LiBaAs in P-6m2 by r²SCAN, harmonic => upper edge divided by lower edge of the lowest-frequency gap in the r2SCAN phonon spectrum (set to 1 without a gap) 2.02, maximum phonon wavenumber at the r2SCAN level 375 cm-1, frequency of the lowest-lying optic mode at the Brillouin-zone centre (r²SCAN, imaginary taken as negative) 83 cm-1